DFT results

With GGA-PBEsol, we obtain for a neutral missing Co atom (v_Co) (next to 4 Ga and 4 Zn) in tetragonal Co4ZnGa3 (space group P4/mmm, #123) (supercell size: 32 atoms) a density of electronic states g(E) within roughly 0.4 eV on either side of the Fermi level of 0.552 states/eV per atom. Calculations on a neutral Sn vacancy (next to 4 S and 2 Se) in TiSnS2Se2 (space group Cm) (36-atom cell) with r2SCAN+SOC yield a density of electronic states g(E) within roughly 0.4 eV on either side of the Fermi level of 0.171 states/eV per atom. With GGA-PBEsol, we obtain for a P dopant on a N site (P_N) in hexagonal Sc3SnN2 (space group P63/mmc, #194) (1 in every 12 substituted) a density of electronic states g(E) within roughly 0.4 eV on either side of the Fermi level of 0.262 states/eV per atom. With r²SCAN, we obtain for a Mn dopant on a Mg site (Mn_Mg) in tetragonal MgZr6Al (space group P4/mmm, #123) (1 in every 4 substituted) a density of electronic states g(E) within roughly 0.4 eV on either side of the Fermi level of 0.907 states/eV per atom, an electron spin polarization in an energy window around EF of 1.41 % and a largest single-site spin moment (m_max) of 4.249 μB. Calculations on a neutral C antisite on the Ge site (C_Ge) (site 1 of 2) in trigonal SnSi4C3Ge2 (space group P3m1, #156) (supercell size: 30 atoms) with SCAN yield a density of electronic states g(E) within roughly 0.4 eV on either side of the Fermi level of 0.103 states/eV per atom. Calculations on hexagonal GdPdCd (space group P-62m, #189) with PBEsol+SOC yield a density of electronic states g(E) within roughly 0.4 eV on either side of the Fermi level of 1.109 states/eV per atom, a largest single-site spin moment (m_max) of 6.782 μB and a maximum on-site orbital magnetic moment (absolute value) of 0.081 μB. With v2-sregTM, we obtain for a Li dopant on an Al site (Li_Al) (site 2 of 3) in hexagonal MoAl5 (space group P6322, #182) (Li doping level: 10%) a density of electronic states g(E) within roughly 0.4 eV on either side of the Fermi level of 0.506 states/eV per atom. With HSE, we obtain for triclinic Ti15Te10Br2 (space group P-1, #2) (widely separated impurity pair) a density of electronic states g(E) within roughly 0.4 eV on either side of the Fermi level of 0.537 states/eV per atom. With r2SCAN+SOC, we obtain for an I dopant on a S site (I_S) (site 1 of 2) in rhombohedral Sc8As3SeS4 (space group R-3m, #166) (1 in every 8 substituted) a density of electronic states g(E) within roughly 0.4 eV on either side of the Fermi level of 0.464 states/eV per atom. With r²SCAN, we obtain for trigonal InBSb2 (space group P3m1, #156) a density of electronic states g(E) within roughly 0.4 eV on either side of the Fermi level of 0.220 states/eV per atom. Calculations on a neutral missing Zr atom (v_Zr) in orthorhombic ZrAgZnSn (space group Pmmm, #47) (supercell size: 32 atoms) with HSE yield a density of electronic states g(E) within roughly 0.4 eV on either side of the Fermi level of 0.344 states/eV per atom. With HSE12s, we obtain for a Ni dopant on a Cu site (Ni_Cu) in tetragonal Sc2Rh5CuB2 (space group P4/mbm, #127) (1 in every 4 substituted) a density of electronic states g(E) within roughly 0.4 eV on either side of the Fermi level of 0.346 states/eV per atom. With GGA-PBEsol, we obtain for tetragonal BaCu2Sb2 (space group P4/nmm, #129) a density of electronic states g(E) within roughly 0.4 eV on either side of the Fermi level of 0.310 states/eV per atom. With r2SCAN+D3(BJ), we obtain for a P dopant on a Se site (P_Se) (site 2 of 4) in trigonal TaPt3Se8 (space group P-3m1, #164) (1 in every 24 substituted) a density of electronic states g(E) within roughly 0.4 eV on either side of the Fermi level of 0.278 states/eV per atom. Calculations on a neutral missing Zr atom (v_Zr) in trigonal ordered Zr0.5Ti1.5C (space group P-3m1, #164) (supercell size: 36 atoms) with r²SCAN (remark: doubtful: the average over energy may be far from the value at the Fermi level itself, and can even change the other way) yield a density of electronic states g(E) within roughly 0.4 eV on either side of the Fermi level of 0.796 states/eV per atom. Calculations on Bi substituting for Se (next to 3 Ta) in TaMoS3Se (space group P3m1) (1 in 6) with r2SCAN+D3(BJ)-ATM yield a density of electronic states g(E) within roughly 0.4 eV on either side of the Fermi level of 0.330 states/eV per atom. With r²SCAN, we obtain for a neutral Cu self-interstitial (Cu_i) in tetragonal K2AgCuF6 (space group I4/mmm, #139) (supercell size: 30 atoms) a density of electronic states g(E) within roughly 0.4 eV on either side of the Fermi level of 0.354 states/eV per atom. Calculations on monoclinic Zr3Co8Ni (space group Cm, #8) with BEEF-vdW yield a density of electronic states g(E) within roughly 0.4 eV on either side of the Fermi level of 1.319 states/eV per atom, an electron spin polarization in an energy window around EF of -50.06 % and a largest single-site spin moment (m_max) of 1.336 μB. Calculations on LaHfRh2 (space group P4/mmm) with HISS yield a density of electronic states g(E) within roughly 0.4 eV on either side of the Fermi level of 0.626 states/eV per atom. With r²SCAN, we obtain for Ni substituting for Si (site 1 of 2) in LaYRh4Si4 (space group Cmmm) (1 in 12) a density of electronic states g(E) within roughly 0.4 eV on either side of the Fermi level of 0.455 states/eV per atom. Calculations on L12 PtNi3 with HSE yield a density of electronic states g(E) within roughly 0.4 eV on either side of the Fermi level of 0.487 states/eV per atom, an electron spin polarization in an energy window around EF of -49.86 % and a largest single-site spin moment (m_max) of 0.968 μB. Calculations on a neutral S antisite on the Sn site (S_Sn) in hexagonal Nb3SnS6 (space group P6322, #182) (supercell size: 40 atoms) with mBEEF yield a density of electronic states g(E) within roughly 0.4 eV on either side of the Fermi level of 0.436 states/eV per atom. Calculations on a Pb dopant on a vanadium site (Pb_V) in cubic NbVW2 (space group F-43m, #216) (1 in every 8 substituted) with HISS yield a density of electronic states g(E) within roughly 0.4 eV on either side of the Fermi level of 0.607 states/eV per atom. With r²SCAN, we obtain for Nb2GaB (space group P63/mmc) a density of electronic states g(E) within roughly 0.4 eV on either side of the Fermi level of 0.285 states/eV per atom. Calculations on cubic NbRhCu4 (space group F-43m, #216) with OFR2 yield a density of electronic states g(E) within roughly 0.4 eV on either side of the Fermi level of 0.406 states/eV per atom. Calculations on Zr substituting for Ti (site 1 of 2) in Ti4MoC5 (space group R-3m) (25% Zr) with r²SCAN yield a density of electronic states g(E) within roughly 0.4 eV on either side of the Fermi level of 0.254 states/eV per atom. With r2SCAN+SOC, we obtain for tetragonal Ca9Ag18CdGa17 (space group I4mm, #107) a density of electronic states g(E) within roughly 0.4 eV on either side of the Fermi level of 0.465 states/eV per atom. With GGA-PBEsol, we obtain for tetragonal MgLa2Sn8 (space group P4/mmm, #123) a density of electronic states g(E) within roughly 0.4 eV on either side of the Fermi level of 0.539 states/eV per atom. Calculations on Zn substituting for Al (next to 6 Al and 6 Co) in Co2NiAl (space group R3m) (12.5% Zn) with GGA-PBEsol yield a density of electronic states g(E) within roughly 0.4 eV on either side of the Fermi level of 1.029 states/eV per atom, an electron spin polarization in an energy window around EF of -45.06 %, a net spin magnetic moment per cell of 25.16 μB and a largest single-site spin moment (m_max) of 1.711 μB. With HSE, we obtain for orthorhombic ordered Al0.625In0.375 (space group Amm2, #38) a density of electronic states g(E) within roughly 0.4 eV on either side of the Fermi level of 0.390 states/eV per atom. With DFT-LDA, we obtain for orthorhombic Ca2Pt3PdZn4 (space group C222, #21) a density of electronic states g(E) within roughly 0.4 eV on either side of the Fermi level of 0.300 states/eV per atom. Calculations on SnGe3 (space group I-42d) with GGA-PBEsol yield a density of electronic states g(E) within roughly 0.4 eV on either side of the Fermi level of 0.063 states/eV per atom.